Cr3Sn (Pm-3n) by r²SCAN => calculated density 8.501 g/cm3, average nearest-neighbor distance 2.446 Å, a-axis lattice constant 4.752 Å, avg. NN distance at the Sn site (12 neighbors) 2.657 Å
LaAlP2O6 (R-3m, no. 166), at p = 5 GPa by HSE => calculated E_g 4.30 eV
Au5SnAs2 (Immm, no. 71) by MACE-MPA-0 (machine-learned potential) (remark: doubtful: it relaxed to a cell whose proportions differ from the given one's by over 8%; without LO-TO splitting) => highest-frequency Γ mode without LO–TO splitting 134 cm⁻¹
Ti3Co2Cu (P-3m1, no. 164) by r²SCAN => calculated E_g 0.00 eV